First-principles data

HSE06 hybrid DFT gives the Zn_Ga defect in tetragonal ScAg2GaS4 [#82] (1 of 5 replaced) (remark: doubtful: it includes the strain energy of another functional's geometry) a substitutional energy of 1.75 eV.
DFT (PBEsol) predicts that the (101) surface of Ba3Ni2O6 [I4/mmm] (3.8 Å film) has an average DOS within approximately ±0.2 eV of the Fermi level of 0.443 states/eV per atom, a spin polarization near EF of 21.76 % and a largest local magnetic moment (spin contribution) of 0.744 Bohr magnetons.
r2SCAN meta-GGA gives the V_Br⁰ defect in rhombohedral CsBeBr3 [#160] (calculated in a cell of 35 atoms) a net spin magnetic moment per cell of 1 Bohr magnetons and a largest local magnetic moment (spin contribution) of 0.070 Bohr magnetons.
HSE06 hybrid DFT predicts that the S_O defect (site 3 of 4) in monoclinic LiYW2O8 [#13] (6.25% S doping) has a computed max. energy gap near EF of 3.412 eV and a computed gap between the highest occupied and lowest unoccupied levels of 3.412 eV.